DFT results

At the r²SCAN+rVV10 level, an antipolar Pbca HfO2 (210) slab in vacuum (7 cation layers) (pristine surface, indexed using lattice parameters 10.0, 5.2 and 5.0 Å) (remark: not checked against measurements) shows a surface stress along the cell's 5.04 Å edge (positive if tensile) of -1.92 N/m, a surface stress perpendicular to the cell's 5.04 Å edge (positive if tensile) of 3.90 N/m and a magnitude of the shear surface stress along the cell's 5.04 Å edge of 0.00 N/m.